Calculated properties

HgNaO4P in Cmcm, no. 63, P-site As (As_P), 1 out of 4 by DFT-HSE06 (remark: doubtful: it includes the strain energy of another functional's geometry) -> substitution energy E_sub 4.25 eV
C3MoSi2 in P63mc, no. 186, C-site N (N_C) (next to 3 Mo and 1 Si), 1 out of 24 by MACE-MPA-0 (machine-learned potential) -> substitution energy E_sub -1.61 eV
cubic perovskite BaNbO3 in Pm-3m, no. 221, Nb-site Sb (Sb_Nb), 1 out of 8 by optB88-vdW (remark: doubtful) -> substitution energy E_sub 5.84 eV
Al9NbTi2 in I4/mmm, no. 139, Ti-site vanadium, 1 out of 8 by DFT-PBEsol (remark: doubtful: it relaxed to a cell whose proportions differ from the given one's by over 8%) -> substitution energy E_sub 0.57 eV
ZrTi2N3 in P-3m1, C substituting for N (site 2 of 4), 1 in 24 by DFT-PBEsol -> substitution energy E_sub 1.76 eV
ZnC4H4O4 in C2, N substituting for C (3-fold site), 1 in 16 by r2SCAN+D4 -> substitution energy E_sub 3.81 eV
Ti3Ta3Ge4 in C2, Si substituting for Ge (site 2 of 3), 1 in 12 by SevenNet-l3i5 (machine-learned potential) -> substitution energy E_sub -0.43 eV
B4P2AsSb in Cm, Ge substituting for As, 1 in 4 by DFT-PBEsol -> substitution energy E_sub 0.83 eV
ordered Mg0.5Zn0.5Ni2 in F-43m, no. 216, Zn-site In (In_Zn), 1 out of 4 by DFT-PBEsol -> substitution energy E_sub -0.19 eV
Mo5N6W in R32, no. 155, Mo-site Sb (Sb_Mo) (site 1 of 3), 1 out of 20 by r2SCAN+SOC (remark: doubtful: it includes the strain energy of another functional's geometry) -> substitution energy E_sub 3.93 eV
NiPtSr6 in P-31c, no. 163, Pt-site Ir (Ir_Pt), 1 out of 4 by BEEF-vdW -> substitution energy E_sub 1.47 eV
BiGaSr4 in C2/c, no. 15, Bi-site In (In_Bi), 1 out of 4 by r2SCAN+SOC (remark: doubtful: it includes the strain energy of another functional's geometry) -> substitution energy E_sub 1.33 eV